Relaxed structures from a DFT study of an extra O atom in amorphous Ti38B25N37

They can include metastable forms, forms that only their symmetry keeps from distorting, and reference structures, such as a clean host or a free molecule. Many lattices were held, and may come from another functional. Learned potentials proposed many of the starting structures, and made any amorphous part.

A cell of the glass with one added O atom (30 B, 45 N, 1 O and 45 Ti atoms), relaxed in r2SCAN:
121
Lattice="11.1993 0.026 0.0074 0.0209 10.5336 -0.2308 0.0058 -0.2299 10.4863" pbc="T T T"
B 0.659 3.235 -0.044
Ti 6.337 7.606 0.01
B 3.288 3.071 0.077
N 5.207 9.641 0.06
Ti 3.543 0.491 0.207
Ti 3.224 6.414 0.167
N 1.92 10.088 0.336
Ti 5.362 4.137 0.411
B 4.35 8.478 0.357
Ti 0.535 1.034 0.479
Ti 8.603 4.764 0.457
N 7.188 3.193 0.787
N 9.955 0.035 0.917
N 4.199 2.489 1.025
B 10.546 3.053 0.977
Ti 8.703 1.752 1.228
N 1.424 6.981 1.221
Ti 8.506 9.271 1.4
B 5.035 6.024 1.451
Ti 0.85 5.064 1.63
Ti 2.522 8.737 1.638
N 7.223 0.301 1.752
N 7.125 8.055 1.805
B 4.468 7.52 1.925
B 10.595 10.222 1.944
Ti 5.678 9.566 2.036
N 8.264 5.357 2.274
B 0.086 2.135 2.351
N 5.381 4.911 2.383
N 10.169 8.931 2.498
N 0.309 0.694 2.621
N 3.858 10.125 2.687
Ti 6.989 3.646 2.83
N 2.283 4.352 2.814
Ti 0.222 7.506 2.877
Ti 4.036 3.008 3.034
Ti 6.467 6.707 2.97
Ti 9.735 4.039 3.077
N 8.692 2.337 3.221
N 10.959 5.668 3.168
Ti 3.69 5.726 3.337
O 1.647 8.67 3.37
N 0.3 2.945 3.496
Ti 7.438 0.908 3.728
N 5.803 2.118 3.743
B 8.276 5.645 3.681
B 1.409 3.781 3.86
Ti 1.856 0.154 4.008
N 2.877 1.814 4.147
Ti 4.326 8.412 4.139
N 6.158 9.827 4.292
Ti 10.217 1.621 4.45
Ti 4.543 0.655 4.525
Ti 9.715 9.303 4.551
N 4.153 4.267 4.7
B 7.986 6.942 4.828
N 3.199 6.869 4.916
B 6.557 8.514 4.868
N 0.113 0.01 5.036
Ti 10.178 6.005 4.953
N 10.986 7.777 5.004
B 6.385 2.738 5.053
N 3.111 9.656 5.126
N 1.513 4.077 5.296
B 5.421 4.122 5.379
Ti 1.742 8.149 5.351
Ti 7.738 4.594 5.558
B 8.688 0.65 5.963
Ti 2.817 2.52 6.03
B 10.038 3.721 5.96
Ti 2.872 5.305 6.07
B 7.863 8.402 6.051
B 7.62 2.101 6.191
B 0.501 4.467 6.266
Ti 6.667 -0.063 6.518
B 9.552 2.12 6.521
N 5.802 4.946 6.546
Ti 5.952 6.997 6.456
N 4.447 1.034 6.643
B 8.143 6.755 6.55
B 8.899 9.67 6.651
Ti 10.891 0.276 6.935
N 1.141 9.098 7.013
Ti 2.632 -0.148 7.05
N 1.521 1.498 7.139
Ti 10.606 7.983 7.093
Ti 5.449 2.732 7.253
B 8.581 3.299 7.25
N 3.514 3.74 7.348
B 0.932 5.836 7.342
N 9.077 6.539 7.655
Ti 10.204 4.933 7.877
B 4.648 0.546 8.085
B 2.386 6.315 8.079
Ti 7.327 5.134 8.193
N 5.226 7.241 8.228
Ti 4.527 5.165 8.358
N 5.96 0.905 8.568
B 1.24 1.418 8.573
N 8.665 3.705 8.718
N 3.554 -0.104 8.772
Ti 1.989 4.041 8.802
N 2.608 7.522 8.906
N 0.063 0.534 8.975
N 5.855 3.84 8.963
Ti 1.311 9.192 8.979
Ti 9.967 2.227 9.138
B 4.136 7.411 9.149
N 10.829 8.23 9.244
Ti 9.602 9.879 9.229
Ti 7.203 2.448 9.353
Ti 9.139 7.092 9.522
Ti 0.744 6.576 9.611
N 8.464 0.988 9.654
B 1.99 2.08 9.909
B 0.015 4.396 9.854
N 7.976 8.717 9.86
N 7.537 5.899 10.028
N 3.469 4.262 10.15
Ti 6.838 -0.204 10.203
N 10.288 5.507 10.151

A cell of the glass with one added O atom (30 B, 45 N, 1 O and 45 Ti atoms), relaxed in r2SCAN:
121
Lattice="11.1993 0.026 0.0074 0.0209 10.5336 -0.2308 0.0058 -0.2299 10.4863" pbc="T T T"
B 0.68 3.247 -0.052
Ti 6.358 7.618 -0.016
Ti 3.534 0.555 0.139
B 3.302 3.075 0.079
Ti 3.251 6.397 0.145
N 5.194 9.687 0.106
N 1.955 10.123 0.347
Ti 5.38 4.138 0.41
Ti 8.625 4.78 0.45
B 4.385 8.473 0.356
Ti 0.551 1.049 0.475
N 7.206 3.204 0.783
N 9.983 0.04 0.905
N 4.218 2.485 1.022
B 10.563 3.074 0.968
Ti 8.722 1.76 1.223
N 1.421 6.989 1.182
B 5.049 6.026 1.442
Ti 8.553 9.27 1.382
Ti 0.855 5.094 1.633
Ti 2.487 8.654 1.584
N 7.263 0.304 1.752
N 7.149 8.07 1.797
B 4.482 7.527 1.899
B 10.617 10.24 1.94
Ti 5.774 9.565 2.03
B 0.096 2.16 2.346
N 8.279 5.375 2.268
N 5.394 4.919 2.379
N 10.192 8.959 2.511
N 0.311 0.724 2.621
O 4.009 10.149 2.702
Ti 7.009 3.654 2.82
N 2.303 4.37 2.801
Ti 0.267 7.557 2.934
Ti 4.04 3 3.034
Ti 6.486 6.712 2.957
Ti 9.748 4.064 3.074
N 8.712 2.355 3.215
N 10.989 5.69 3.182
Ti 3.719 5.73 3.346
N 1.787 8.668 3.364
N 0.314 2.969 3.489
Ti 7.468 0.923 3.735
N 5.817 2.12 3.73
B 8.293 5.664 3.676
B 1.419 3.811 3.848
Ti 1.769 0.114 4.051
N 2.905 1.772 4.123
Ti 4.296 8.446 4.074
N 6.171 9.837 4.279
Ti 10.215 1.661 4.453
Ti 4.58 0.697 4.601
Ti 9.702 9.318 4.558
N 4.156 4.243 4.695
B 7.988 6.963 4.817
B 6.561 8.523 4.854
N 0.109 0.037 5.039
B 6.399 2.739 5.042
Ti 10.19 6.026 4.953
N 3.301 6.876 4.959
N 11.006 7.794 5.013
N 3.158 9.707 5.142
N 1.532 4.1 5.283
Ti 1.8 8.155 5.329
B 5.432 4.123 5.366
Ti 7.743 4.606 5.552
B 8.703 0.661 5.969
Ti 2.831 2.549 5.996
B 10.051 3.736 5.955
B 7.868 8.411 6.046
Ti 2.903 5.313 6.076
B 7.641 2.11 6.181
B 0.523 4.486 6.26
Ti 5.941 7.008 6.433
Ti 6.688 -0.067 6.513
B 9.567 2.133 6.529
N 5.804 4.949 6.533
B 8.142 6.765 6.542
N 4.475 1.049 6.643
B 8.912 9.677 6.658
Ti 10.9 0.294 6.941
Ti 2.642 -0.124 7.044
N 1.161 9.122 7.004
N 1.539 1.529 7.126
Ti 10.633 8.006 7.082
Ti 5.47 2.747 7.246
B 8.595 3.317 7.246
N 3.532 3.743 7.343
B 0.961 5.842 7.34
N 9.1 6.553 7.629
Ti 10.223 4.944 7.868
B 4.676 0.556 8.075
B 2.413 6.323 8.084
Ti 7.339 5.15 8.185
N 5.264 7.241 8.229
Ti 4.548 5.168 8.352
N 5.979 0.917 8.568
B 1.252 1.441 8.559
N 8.681 3.722 8.714
N 3.578 -0.103 8.75
Ti 2.003 4.048 8.781
N 2.642 7.538 8.9
N 0.082 0.551 8.97
N 5.875 3.85 8.959
Ti 1.329 9.203 8.975
Ti 9.981 2.238 9.131
B 4.171 7.422 9.148
N 10.851 8.243 9.23
Ti 9.616 9.889 9.214
Ti 7.222 2.462 9.348
Ti 9.159 7.108 9.504
Ti 0.762 6.585 9.599
N 8.481 0.998 9.652
B 0.036 4.409 9.848
N 7.986 8.728 9.838
B 2.005 2.092 9.897
N 7.561 5.913 10.015
N 3.485 4.255 10.14
N 10.308 5.521 10.14
Ti 6.854 -0.191 10.202

A cell of the glass after its guest was taken out (30 B, 45 N and 45 Ti atoms), relaxed in r2SCAN:
120
Lattice="11.1993 0.026 0.0074 0.0209 10.5336 -0.2308 0.0058 -0.2299 10.4863" pbc="T T T"
B 0.673 3.247 -0.064
Ti 6.332 7.624 -0.014
B 3.298 3.073 0.066
Ti 3.554 0.538 0.166
Ti 3.273 6.399 0.153
N 5.183 9.72 0.166
Ti 5.373 4.152 0.418
Ti 8.624 4.79 0.45
B 4.37 8.511 0.408
N 1.938 10.134 0.354
Ti 0.552 1.048 0.456
N 7.203 3.208 0.791
N 9.983 0.04 0.888
N 4.208 2.487 1.016
B 10.564 3.08 0.97
Ti 8.714 1.757 1.228
N 1.411 6.959 1.175
Ti 8.565 9.267 1.364
B 5.028 6.044 1.467
Ti 2.429 8.626 1.54
Ti 0.848 5.078 1.629
N 7.28 0.311 1.763
N 7.149 8.066 1.798
B 10.61 10.238 1.924
B 4.462 7.574 1.952
Ti 5.848 9.534 2.085
B 0.086 2.164 2.34
N 8.279 5.379 2.269
N 5.387 4.921 2.383
N 10.182 8.959 2.501
N 0.292 0.727 2.606
Ti 7.015 3.657 2.815
N 2.3 4.36 2.799
Ti 0.249 7.554 2.939
Ti 4.055 2.984 3.026
Ti 6.491 6.693 2.967
Ti 9.747 4.055 3.066
N 8.703 2.36 3.22
N 10.99 5.678 3.181
Ti 3.703 5.733 3.339
N 1.75 8.723 3.314
N 0.317 2.957 3.495
Ti 7.463 0.922 3.744
N 5.809 2.111 3.735
B 8.3 5.656 3.68
B 1.408 3.819 3.844
Ti 1.729 0.139 4.028
N 2.956 1.712 4.068
Ti 4.359 8.39 4.156
N 6.166 9.837 4.232
Ti 10.197 1.668 4.455
Ti 9.691 9.318 4.559
Ti 4.57 0.683 4.696
N 4.14 4.226 4.702
B 7.995 6.954 4.817
B 6.581 8.521 4.838
N 0.083 0.042 5.027
B 6.392 2.734 5.046
Ti 10.198 6.015 4.955
N 3.269 6.878 4.962
N 11 7.791 5.003
N 3.188 9.732 5.042
N 1.528 4.094 5.281
Ti 1.794 8.192 5.274
B 5.421 4.118 5.37
Ti 7.747 4.593 5.555
B 8.698 0.658 5.976
Ti 2.845 2.572 5.973
B 10.052 3.732 5.967
B 7.876 8.407 6.032
Ti 2.889 5.318 6.078
B 7.628 2.101 6.193
B 0.523 4.479 6.267
Ti 5.957 6.996 6.423
Ti 6.688 -0.1 6.495
B 9.553 2.132 6.533
N 5.803 4.943 6.534
B 8.153 6.756 6.535
N 4.511 1.025 6.678
B 8.917 9.672 6.658
Ti 10.911 0.293 6.932
Ti 2.681 -0.125 7.003
N 1.186 9.126 6.979
N 1.56 1.515 7.1
Ti 10.656 8.008 7.075
Ti 5.471 2.745 7.267
B 8.591 3.318 7.261
N 3.536 3.739 7.344
B 0.962 5.84 7.348
N 9.104 6.567 7.631
Ti 10.221 4.953 7.872
B 4.668 0.543 8.125
B 2.414 6.322 8.091
Ti 7.336 5.161 8.196
N 5.279 7.242 8.226
Ti 4.549 5.171 8.345
B 1.266 1.436 8.534
N 5.941 0.949 8.653
N 8.68 3.731 8.723
N 3.559 -0.137 8.751
Ti 2.002 4.05 8.776
N 2.661 7.539 8.903
N 0.089 0.555 8.951
N 5.878 3.866 8.967
Ti 1.366 9.212 8.952
Ti 9.974 2.238 9.12
B 4.189 7.419 9.149
N 10.868 8.252 9.216
Ti 9.616 9.894 9.198
Ti 7.218 2.468 9.365
Ti 9.158 7.122 9.501
N 8.481 1.004 9.645
Ti 0.764 6.593 9.601
B 0.035 4.417 9.845
N 7.98 8.733 9.835
B 1.999 2.098 9.877
N 7.56 5.926 10.025
N 3.482 4.259 10.14
N 10.308 5.529 10.138
Ti 6.85 -0.177 10.231

A cell of the glass (30 B, 45 N and 45 Ti atoms), relaxed in r2SCAN:
120
Lattice="10.6804 0.2176 0.1712 0.2176 10.8489 0.3261 0.179 0.3321 10.3072" pbc="T T T"
Ti 2.5 1.885 0.23
N 4.802 1.344 0.406
B 1.917 6.402 0.397
N 5.867 4.804 0.582
N 9.204 5.997 0.644
N 4.267 8.261 0.701
B 10.631 2.17 0.829
N 7.432 7.899 0.847
N 7.667 2.173 0.989
Ti 5.712 6.815 1.015
Ti 2.236 8.67 0.986
Ti 8.098 4.28 1.141
Ti 4.419 10.267 1.095
Ti 0.386 10.64 1.139
N 2.487 10.741 1.16
N 10.188 3.483 1.283
B 8.172 6.767 1.365
N 1.004 7.017 1.39
Ti 6.734 0.366 1.489
N 3.121 3.34 1.478
Ti 0.286 5.087 1.639
N 9.426 9.422 1.853
B 6.754 2.488 2.191
Ti 4.529 1.958 2.339
Ti 9.148 1.959 2.525
Ti 2.728 6.422 2.587
N 5.862 9.667 2.583
Ti 5.773 4.514 2.662
B 7.466 6.122 2.848
Ti 7.554 8.585 2.762
Ti 10.556 8.137 2.923
B 9.422 10.446 2.914
B 2.871 3.392 2.952
N 7.516 3.383 3.071
N 4.62 6.329 3.057
B 6.008 6.742 3.226
B 5.075 10.712 3.255
Ti 2.443 10.917 3.26
N 1.911 4.566 3.418
N 10.059 6.02 3.448
N 2.511 1.954 3.508
B 2.37 8.519 3.553
B 10.924 10.763 3.577
N 8.145 10.887 3.6
N 4.336 3.498 3.656
B 8.818 6.767 3.722
Ti 4.74 8.408 3.719
N 1.419 7.533 4.03
N 10.037 2.828 4.098
Ti 8.812 4.439 4.104
N 5.03 0.508 4.214
N 8.755 8.061 4.438
Ti 0.882 5.758 4.603
N 3.01 9.401 4.572
Ti 1.186 2.899 4.73
Ti 3.618 4.854 4.913
B 0.427 10.927 5.035
Ti 6.764 1.042 5.132
B 9.893 1.707 5.051
Ti 9.176 9.883 5.093
Ti 4.085 2.003 5.188
Ti 7.089 6.627 5.257
N 5.621 8.327 5.64
B 6.349 4.293 5.741
N 5.433 5.379 5.682
N 6.005 2.85 5.773
N 7.799 4.553 5.784
N 2.699 6.31 5.879
N 0.359 9.711 5.866
N 8.771 1.791 6.031
Ti 1.86 8.237 5.98
N 2.831 3.436 6.12
Ti 4.201 10.005 6.075
N 10.817 4.803 6.174
N 2.823 0.822 6.52
N 7.833 10.435 6.749
B 5.43 1.972 6.847
B 2.188 2.183 6.763
Ti 4.409 6.906 6.755
B 8.502 0.689 6.998
Ti 6.941 8.68 7.093
Ti 9.147 5.287 7.208
N 7.739 6.812 7.226
Ti 10.54 2.276 7.34
Ti 7.527 2.913 7.25
Ti 1.524 5.39 7.259
N 3.344 8.806 7.319
N 0.698 7.348 7.418
N 9.626 0.491 7.929
Ti 3.93 3.541 7.896
Ti 10.526 9.376 7.852
N 9.24 3.449 8.242
N 5.573 2.282 8.305
Ti 2.436 0.324 8.418
B 1.688 2.649 8.416
N 4.58 5.399 8.415
B 8.363 7.196 8.512
Ti 6.645 11.142 8.454
Ti 2.286 7.853 8.671
N 8.961 8.495 8.723
Ti 6.589 5.742 8.782
Ti 4.725 8.942 8.929
B 4.49 6.725 9.007
B 2.206 4.098 9.098
B 8.258 4.229 9.094
N 4.715 10.891 9.236
B 4.638 1.48 9.258
B 10.825 11.181 9.348
B 0.605 1.694 9.388
B 8.801 5.87 9.534
Ti 10.611 7.169 9.499
B 0.952 9.493 9.542
Ti 8.799 1.781 9.571
Ti 10.641 4.149 9.597
B 1.599 5.522 9.627
Ti 6.279 3.229 10.158
N 7.644 11.077 10.153
Ti 3.783 5.027 10.433
B 3.738 7.366 10.446
Ti 8.844 9.614 10.351

A cell of the glass with one added O atom (30 B, 45 N, 1 O and 45 Ti atoms), relaxed in r2SCAN:
121
Lattice="10.6804 0.2176 0.1712 0.2176 10.8489 0.3261 0.179 0.3321 10.3072" pbc="T T T"
Ti 2.501 1.938 0.219
B 3.569 7.085 0.311
N 4.833 1.374 0.396
B 1.957 6.451 0.456
N 5.901 4.878 0.582
N 9.196 6.015 0.656
N 4.292 8.332 0.714
B 10.654 2.224 0.809
N 7.402 7.912 0.856
N 7.687 2.187 0.993
Ti 2.235 8.723 0.991
Ti 8.105 4.302 1.12
Ti 5.7 6.86 1.142
Ti 4.426 10.318 1.111
Ti 0.373 10.682 1.145
N 2.495 10.792 1.13
N 10.199 3.526 1.274
B 8.167 6.794 1.382
N 0.947 7.052 1.357
Ti 6.758 0.385 1.492
N 3.158 3.367 1.464
Ti 0.308 5.098 1.624
N 9.377 9.478 1.861
B 6.779 2.523 2.192
Ti 4.536 1.989 2.32
Ti 9.172 1.996 2.502
Ti 2.731 6.502 2.613
N 5.874 9.692 2.6
Ti 5.799 4.533 2.678
Ti 7.557 8.614 2.772
B 2.887 3.422 2.932
B 7.461 6.149 2.877
Ti 10.516 8.171 2.892
B 9.413 10.491 2.931
N 7.556 3.424 3.056
N 4.615 6.368 3.101
B 6.007 6.759 3.279
B 5.081 10.736 3.253
Ti 2.46 10.942 3.255
N 1.927 4.578 3.397
N 10.064 6.036 3.413
N 2.524 1.974 3.484
N 4.352 3.515 3.65
B 2.376 8.565 3.572
B 10.935 10.762 3.576
N 8.15 10.932 3.644
B 8.828 6.783 3.723
Ti 4.752 8.442 3.788
N 1.373 7.603 4.001
N 10.034 2.811 4.105
Ti 8.86 4.452 4.131
N 5.021 0.487 4.232
N 8.774 8.09 4.422
Ti 0.908 5.78 4.554
N 3.012 9.436 4.602
Ti 1.186 2.883 4.706
Ti 3.616 4.852 4.91
B 0.454 10.913 5.037
Ti 6.764 0.994 5.136
B 9.911 1.685 5.054
Ti 9.202 9.901 5.108
Ti 4.095 2.013 5.168
Ti 7.105 6.618 5.264
N 5.612 8.311 5.646
N 6.024 2.82 5.747
B 6.344 4.268 5.73
N 5.431 5.359 5.685
N 7.791 4.532 5.787
N 2.667 6.331 5.768
N 0.383 9.71 5.89
N 8.784 1.738 6.03
Ti 1.893 8.233 5.969
N 2.804 3.378 6.052
N 10.747 4.843 6.059
Ti 4.168 10.073 6.169
N 2.829 0.79 6.537
B 2.16 2.136 6.737
B 5.436 1.95 6.827
N 7.846 10.378 6.762
Ti 4.371 6.771 6.891
B 8.497 0.649 7.008
Ti 9.152 5.227 7.145
N 7.942 6.843 7.143
Ti 6.886 8.646 7.093
Ti 7.541 2.882 7.231
Ti 1.446 5.509 7.214
N 3.418 8.68 7.323
Ti 10.548 2.212 7.357
N 0.737 7.365 7.46
Ti 3.889 3.393 7.842
Ti 10.565 9.377 7.878
N 9.6 0.457 7.968
N 9.257 3.439 8.224
N 5.604 2.272 8.284
B 1.687 2.638 8.387
N 4.632 5.218 8.45
B 8.52 7.176 8.44
O 5.799 7.559 8.364
Ti 6.643 11.132 8.433
Ti 2.405 0.347 8.534
B 3.19 5.526 8.476
Ti 2.337 7.788 8.709
N 9 8.487 8.774
Ti 6.572 5.754 8.851
B 2.228 4.129 9.016
Ti 4.686 8.97 8.994
B 8.281 4.234 9.083
N 4.705 10.907 9.248
B 4.657 1.495 9.252
B 0.613 1.709 9.39
B 10.83 11.187 9.365
Ti 10.703 4.174 9.541
B 8.841 5.89 9.524
Ti 8.803 1.799 9.572
B 1.719 5.604 9.601
B 0.96 9.501 9.571
Ti 10.69 7.292 9.708
N 7.617 11.089 10.149
Ti 6.305 3.239 10.156
Ti 8.844 9.646 10.348
Ti 3.947 5.117 10.498

A cell of the glass after its guest was taken out (30 B, 45 N and 45 Ti atoms), relaxed in r2SCAN:
120
Lattice="10.6804 0.2176 0.1712 0.2176 10.8489 0.3261 0.179 0.3321 10.3072" pbc="T T T"
Ti 2.53 1.933 0.209
B 3.585 7.094 0.268
N 4.846 1.358 0.39
B 1.968 6.45 0.444
N 5.891 4.863 0.598
N 9.207 6.015 0.674
N 4.301 8.32 0.717
B 10.659 2.222 0.81
N 7.452 7.94 0.883
N 7.69 2.194 1.002
Ti 2.247 8.718 0.982
Ti 8.102 4.306 1.136
Ti 5.738 6.878 1.086
Ti 4.446 10.295 1.1
Ti 0.382 10.679 1.144
N 2.51 10.779 1.107
N 10.21 3.526 1.272
N 0.96 7.046 1.35
B 8.189 6.805 1.406
Ti 6.772 0.382 1.499
N 3.168 3.365 1.451
Ti 0.319 5.094 1.635
N 9.396 9.493 1.872
B 6.781 2.518 2.203
Ti 4.536 1.976 2.317
Ti 9.177 2.002 2.51
Ti 2.734 6.501 2.6
N 5.881 9.682 2.596
Ti 5.796 4.533 2.681
Ti 7.572 8.625 2.791
B 2.887 3.412 2.917
B 7.457 6.148 2.878
Ti 10.522 8.159 2.886
B 9.423 10.493 2.951
N 7.551 3.418 3.075
N 4.611 6.361 3.074
Ti 2.465 10.933 3.242
B 5.998 6.75 3.257
B 5.092 10.723 3.256
N 1.921 4.571 3.381
N 10.056 6.037 3.407
N 2.528 1.965 3.469
N 4.353 3.497 3.643
B 2.378 8.559 3.561
B 10.94 10.781 3.583
B 8.82 6.783 3.727
N 8.148 10.921 3.651
Ti 4.761 8.43 3.8
N 1.365 7.606 3.989
N 10.04 2.822 4.106
N 5.031 0.468 4.238
Ti 8.852 4.461 4.158
N 8.774 8.076 4.452
Ti 0.895 5.779 4.551
N 3.019 9.427 4.593
Ti 1.194 2.869 4.696
Ti 3.581 4.82 4.884
B 0.452 10.922 5.045
Ti 6.776 0.998 5.135
B 9.911 1.697 5.058
Ti 9.2 9.888 5.124
Ti 4.1 1.988 5.172
Ti 7.062 6.623 5.269
N 5.403 5.339 5.644
N 5.63 8.304 5.647
N 6.024 2.816 5.749
B 6.333 4.264 5.717
N 2.636 6.318 5.742
N 7.772 4.547 5.814
N 0.381 9.713 5.884
N 8.786 1.764 6.037
N 2.803 3.358 6.041
Ti 1.896 8.219 5.959
N 10.709 4.872 6.062
Ti 4.172 10.039 6.169
N 2.841 0.776 6.547
B 2.171 2.122 6.742
B 5.448 1.941 6.83
Ti 4.334 6.736 6.818
N 7.842 10.402 6.77
B 8.506 0.668 7.009
Ti 6.887 8.64 7.106
Ti 7.544 2.901 7.239
Ti 9.115 5.287 7.186
Ti 1.419 5.508 7.208
N 7.747 6.819 7.252
N 3.449 8.644 7.34
Ti 10.542 2.249 7.357
N 0.726 7.369 7.45
Ti 3.911 3.416 7.821
Ti 10.555 9.381 7.872
N 9.623 0.484 7.956
N 9.252 3.469 8.241
N 5.603 2.269 8.286
B 1.704 2.638 8.385
N 4.624 5.334 8.412
B 3.168 5.529 8.456
B 8.391 7.206 8.527
Ti 6.669 11.131 8.45
Ti 2.431 0.323 8.552
Ti 2.329 7.804 8.697
N 9.001 8.494 8.769
Ti 6.511 5.785 8.865
B 2.241 4.136 9.003
Ti 4.758 8.921 8.963
B 8.265 4.257 9.099
B 4.665 1.469 9.245
N 4.74 10.866 9.238
B 0.626 1.718 9.389
B 10.836 11.194 9.364
Ti 10.705 4.188 9.546
Ti 8.82 1.813 9.578
B 1.722 5.611 9.589
B 8.815 5.901 9.553
B 0.958 9.501 9.563
Ti 10.665 7.279 9.677
Ti 6.305 3.228 10.165
N 7.651 11.102 10.162
Ti 8.869 9.65 10.358
Ti 3.952 5.123 10.482

A cell of the glass with one added O atom (30 B, 45 N, 1 O and 45 Ti atoms), relaxed in r2SCAN:
121
Lattice="10.6804 0.2176 0.1712 0.2176 10.8489 0.3261 0.179 0.3321 10.3072" pbc="T T T"
Ti 2.409 1.974 0.215
N 4.549 1.556 0.262
B 1.93 6.431 0.359
N 5.896 4.767 0.511
N 9.244 5.956 0.663
B 10.609 2.176 0.805
Ti 5.834 6.829 0.813
N 7.501 7.898 0.813
N 4.294 8.293 0.822
Ti 2.214 8.712 0.944
N 7.695 2.159 0.982
Ti 4.403 10.451 1.019
N 2.453 10.781 1.049
Ti 8.1 4.261 1.082
Ti 0.33 10.664 1.147
N 10.228 3.49 1.276
N 0.955 7.028 1.324
N 3.054 3.447 1.447
B 8.244 6.789 1.382
Ti 7.041 0.28 1.55
Ti 0.289 5.072 1.606
N 9.152 9.604 1.887
B 6.723 2.462 2.125
Ti 4.472 2.041 2.202
Ti 2.634 6.4 2.543
N 5.91 9.779 2.509
Ti 9.148 2.036 2.553
Ti 5.749 4.539 2.559
Ti 7.403 8.454 2.743
B 7.367 6.122 2.838
Ti 10.409 8.206 2.806
B 2.827 3.427 2.926
Ti 4.472 8.45 2.949
N 7.46 3.384 3.007
B 9.385 10.538 3.005
N 4.532 6.31 3.088
B 5.902 6.829 3.204
B 5.146 10.803 3.202
Ti 2.446 10.936 3.188
N 1.876 4.569 3.421
N 10.022 5.997 3.403
B 0.263 10.524 3.394
N 2.493 1.979 3.454
B 2.251 8.568 3.474
N 4.334 3.505 3.598
B 8.779 6.763 3.631
N 8.202 11.088 3.792
Ti 8.76 4.446 4.015
N 1.31 7.598 3.956
N 10 2.86 4.159
N 5.029 0.39 4.258
N 8.706 8.053 4.388
N 3.114 9.326 4.427
Ti 0.852 5.808 4.554
Ti 1.196 2.913 4.739
Ti 3.623 4.887 4.848
B 0.456 10.916 5.013
Ti 6.769 0.931 5.123
B 9.927 1.702 5.065
Ti 4.095 2.062 5.096
Ti 9.2 9.841 5.143
Ti 7.153 6.58 5.32
N 5.458 5.317 5.647
N 6.06 2.788 5.676
B 6.379 4.232 5.658
N 7.831 4.5 5.746
N 2.709 6.357 5.792
Ti 1.917 8.247 5.932
N 0.395 9.738 5.89
N 2.804 3.405 6.049
N 0.195 4.687 5.998
O 5.878 8.054 6.044
N 8.817 1.664 6.066
Ti 4.069 10.21 6.068
N 2.793 0.801 6.421
B 2.184 2.145 6.734
B 5.406 1.995 6.779
Ti 4.422 6.816 6.762
N 7.781 10.344 6.791
B 8.474 0.588 7.022
Ti 9.203 5.137 7.133
Ti 7.546 2.872 7.215
Ti 1.554 5.52 7.237
N 7.965 6.705 7.196
N 3.468 8.748 7.233
Ti 10.571 2.071 7.368
N 0.764 7.378 7.451
Ti 7.079 8.563 7.462
Ti 3.918 3.634 7.761
Ti 10.566 9.36 7.84
N 5.537 2.362 8.226
N 9.299 3.355 8.177
B 1.687 2.625 8.387
N 4.646 5.442 8.365
Ti 6.59 11.176 8.433
N 9.646 11.154 8.443
B 8.613 7.056 8.462
Ti 2.362 7.886 8.649
N 8.96 8.438 8.709
Ti 6.706 5.693 8.808
N 5.935 7.54 8.939
Ti 2.532 11.162 8.899
B 2.206 4.119 9.004
Ti 4.683 9.071 8.989
B 4.571 1.591 9.141
B 8.343 4.139 9.078
B 4.596 6.771 9.05
N 4.645 11.005 9.168
B 10.838 11.178 9.342
B 0.572 1.681 9.384
B 8.927 5.801 9.537
Ti 8.788 1.789 9.558
Ti 10.681 4.104 9.55
B 1.622 5.558 9.566
B 0.908 9.478 9.587
Ti 10.706 7.303 9.708
Ti 6.31 3.17 10.123
Ti 8.866 9.715 10.241
N 7.514 11.107 10.183
Ti 3.772 5.063 10.378
B 3.735 7.407 10.475
